Formula; Space group; Theory; Remark; Result
NaIn2BiI6; R3; N12; doubtful: it includes the strain energy of another functional's geometry; heat of formation -0.57 eV atom⁻¹
UBiTe; P4/nmm; HSE06; -; highest spin moment of any atom 2.720 μ_B